We ran SevenNet-0 (machine-learned potential) on Cs3Rb5O4 (space group Cm) (Cm order with 58% unlike pairs) (remark: doubtful: it relaxed to a cell whose proportions differ from the given one's by over 8%) and found that its atomic volume is 38.8 Å^3/atom.